At the GGA-PBEsol level, Ti3GaB (Pm-3m) shows a B0 of 138 GPa.

According to GGA-PBEsol, Hf2Zn3Ga (Pmm2, No. 25) has a B0 of 127 GPa.

According to PET-OMAD-S (machine-learned potential), TiRuAl6 (P4/mmm, No. 123) has a B0 of 114 GPa.

According to HSE, InAl2 (R-3m, No. 166) has a B0 of 45 GPa.

According to HSE, NiAl4Ga (P4/mmm, No. 123) has a B0 of 94 GPa.

According to SevenNet-0 (machine-learned potential), Y4PdZn (P4/mmm) has a B0 of 55 GPa.

According to vdW-DF-C09, Sc2RuNi (Fm-3m) has a B0 of 146 GPa.

According to SevenNet-l3i5 (machine-learned potential), BaCdPt2Al (I-4m2, No. 119) has a B0 of 76 GPa.

At the GGA-PBEsol level, NbTi2RuN4 (P3m1, No. 156) shows a B0 of 308 GPa.

According to MACE-MPA-0 (machine-learned potential), NbAgIn2 (P4/mmm) has a B0 of 98 GPa.

At the GGA-PBEsol level, Zr6Ga2P (P-62m) shows a B0 of 127 GPa.

At the GGA-PBEsol level, Mg6S5Se (C2/m, No. 12) shows a B0 of 75 GPa.

According to PET-OMat-S (machine-learned potential), Ga5As4P (Imm2, No. 44) has a B0 of 63 GPa.

According to PET-OMAD-S+D3(BJ) (machine-learned potential), SrCaAg4S4 (C2/m, No. 12) has a B0 of 74 GPa.

According to GGA-PBEsol, half-Heusler ZrIrSb has a B0 of 165 GPa.

At the PET-OMat-S (machine-learned potential) level, NbPdPt (I4mm, No. 107) shows a B0 of 204 GPa.

At the PET-MAD-S 1.6+D3(BJ) (machine-learned potential) level, AgRhSe2 (R3m, No. 160) shows a B0 of 89 GPa.

At the GGA-PBEsol level, Ba2TiSnS6 (Fm-3m) shows a B0 of 71 GPa.

At the PET-OMAD-S (machine-learned potential) level, SrCaAuSb (F-43m, No. 216) shows a B0 of 45 GPa.

According to PET-MAD-S 1.6 (machine-learned potential), CsLaTe2 (P63/mmc) has a B0 of 24 GPa.

At the GGA-PBEsol level, V3PdCu (I4mm, No. 107) shows a B0 of 200 GPa.

According to SevenNet-l3i5 (machine-learned potential), BaCaCu4In2 (Pmm2, No. 25) has a B0 of 43 GPa.

According to MACE-MPA-0 (machine-learned potential), Sr4BaO5 (I4/mmm, No. 139) has a B0 of 79 GPa.

At the GGA-PBEsol level, BaAsH (P21/m, No. 11) shows a B0 of 32 GPa.